FeIrAl₂ (space group No. 139) was studied in r²SCAN, where its density ρ equals 9.59 g/cm³, its E_hull (compound itself excluded from the hull) equals 14 meV per atom, its cohesive energy equals 5.41 eV per atom and its density of states at the Fermi level equals 0.21 per eV per atom.
Within r2SCAN+rVV10, Cu11Mg2BeInSn5Te20 (space group I-4) is found to have a formation energy per atom of -0.26 eV per atom.
Within r2SCAN+rVV10, ZnBe3Te4 (space group Pmn21) is found to have a calculated band gap of 2.14 eV.
A neutral Se vacancy in Na2Mo3Se4 (space group P-1) was studied in r²SCAN, where its change in total supercell magnetisation on introducing a vacancy equals 0.00 μ_B.
Within r²SCAN, NaMn₃O₇ (space group No. 148) (remark: the magnetic order is undecided) is found to have a net magnetic moment μ of 0.73 Bohr magnetons per atom.
Within GW (G0W0 from r2SCAN), DyY₃S₆ (space group No. 11) (start: r²SCAN) (remark: 4f levels left out) is found to have a calculated band gap of 1.77 eV.
Mg2MnGeO6 (space group R3) was studied in r2SCAN+U, where its net magnetic moment μ equals 0.30 Bohr magnetons per atom.
Ni6GaGe (space group Fm-3m) was studied in r²SCAN, where its largest local moment equals 0.26 μ_B, its μ_0M_s equals 0.17 T, its abs((N_↑ − N_↓)/(N_↑ + N_↓)) at EF equals 70 % and its energy change from FM to the most stable non-FM ordering equals 10 meV per magnetic atom.
Within r²SCAN, LaPt₂B₂C (space group No. 139) is found to have a density ρ of 11.53 g/cm³, an E_hull (compound itself excluded from the hull) of 22 meV per atom, a cohesive energy of 6.59 eV per atom and a density of states at the Fermi level of 0.34 per eV per atom.
Within r2SCAN+U+rVV10, NaCuO₂ (space group No. 14) is found to have a density ρ of 4.57 g/cm³ and an E_hull (compound itself excluded from the hull) of -63 meV per atom.
Within r²SCAN, chalcopyrite MgSiP₂ is found to have a net magnetic moment μ of 0.00 Bohr magnetons per atom.
The (310) surface plane of Nb₄N₅ (space group No. 87) was studied in GGA-PBEsol, where its E_vac − EF equals 3.48 eV.
SrYPd₂ (space group No. 59) was studied in r²SCAN, where its γ (most stable face and termination) equals 0.37 J/m2 and its work function ϕ of the energetically favoured termination of the easiest-to-form crystal face equals 2.20 eV.
LiTi₉Ta₄NS₂₅ (space group No. 143) was studied in r²SCAN, where its cell volume per atom equals 20.1 Å3/atom.
Ba₂IrAu₂ (space group No. 63) was studied in r²SCAN, where its cell volume per atom equals 28.9 Å3/atom.
An interstitial hydrogen atom (Hᵢ) in HgBe₄Te₅ (space group No. 82) was studied in the study of a defect in HSE06 (with r2SCAN+rVV10's lattice and size correction), where its HSE06 donor ionization energy equals 1.66 eV, its acceptor transition level of the defect above the valence band maximum (HSE06) equals 0.89 eV, its ionisation energy of the defect's deepest level with respect to the nearer band edge (HSE06) equals 0.89 eV and its E_f(H_i⁺, EF = E_VBM) from HSE06 referenced to H₂(g) equals 1.26 eV.
GdAg₂₄AlRh₆F₄₈ (space group No. 2) was studied in r2SCANh, where its formation energy per atom equals -1.74 eV per atom.
Within r²SCAN, K₃Y₃AgMgGaSe₃S₆ (space group No. 1) is found to have a cell volume per atom of 25.9 Å3/atom.
Ni₂ZnSi (space group No. 123) was studied in r²SCAN, where its cell volume per atom equals 11.3 Å3/atom.
Within r²SCAN, WAl12 (space group Im-3) is found to have a density ρ of 3.94 g/cm³, an E_hull (compound itself excluded from the hull) of 17 meV per atom, a cohesive energy of 3.99 eV per atom and a density of states at the Fermi level of 0.27 per eV per atom. When it is measured, the density is 3.88 g/cm³ (cubic).
Within r2SCAN+U, Cu₂Ti₃Ta₂O₁₃ (space group No. 15) is found to have a net magnetic moment μ of 0.00 Bohr magnetons per atom.
Within r²SCAN, Ta₂WN₅ (space group No. 12) is found to have a net magnetic moment μ of 0.00 Bohr magnetons per atom.
The (111) surface plane of η-Mo₆Ni₆C (treated as non-magnetic) was studied in r²SCAN, where its E_vac − EF equals 4.51 eV.
Within r²SCAN, La7Ni17 (space group C2) is found to have a density ρ of 8.59 g/cm³, an E_hull (compound itself excluded from the hull) of 39 meV per atom, a cohesive energy of 4.68 eV per atom and a density of states at the Fermi level of 0.61 per eV per atom.
An interstitial oxygen atom (Oᵢ) in Nb₃B₂ (space group No. 127) was studied in MS2, where its net spin moment change of the simulation cell after inserting one oxygen atom equals 0.00 μ_B.
Within r²SCAN, an interstitial hydrogen atom (Hᵢ) in Yb₄ZrN₄ (space group No. 10) is found to have a binding energy of an extra hydrogen atom to the host lattice of 1.39 eV, an excess volume of the cell with one added H atom over the pristine cell of -1.1 Å³ and a net spin moment change of the simulation cell after inserting one hydrogen atom of 0.13 μ_B.
LiInF₄ (space group No. 60) was studied in r²SCAN, where its density ρ equals 3.94 g/cm³, its E_hull (compound itself excluded from the hull) equals 70 meV per atom and its cohesive energy equals 4.13 eV per atom.
The (010) surface plane of SnTe (space group No. 40) was studied in r2SCAN+rVV10, where its ionisation energy equals 4.27 eV.
ordered Ga₀.₂₅Al₀.₇₅Te (space group No. 156) was studied in r2SCAN+rVV10, where its bulk elastic modulus equals 26 GPa.
Within r²SCAN, BaLaHf2N4 (space group P4mm) is found to have a cell volume per atom of 17.0 Å3/atom.
Within r2SCAN+rVV10, the (001) surface plane of Sr₅Ir₄As₄Br₂F₄ (space group No. 139) is found to have a surface formation energy of 0.20 J/m2.
NbTeSeI₂ (space group No. 12) was studied in r2SCAN+D4, where its cell volume per atom equals 32.4 Å3/atom.